r²SCAN+U+rVV10 run on CoIBr (space group I4122) finished: calculated E_gap = 2.37 eV
DFT-r2SCAN run on SrIr2Si2 (space group I4/mmm) finished: calculated E_gap = 0.00 eV
DFT-HSE06 run on K4PdP2S8 (space group P-1) finished: calculated E_gap = 2.82 eV
DFT-HSE06 run on NaTl2LuF6 (space group Pmma) finished: calculated E_gap = 4.34 eV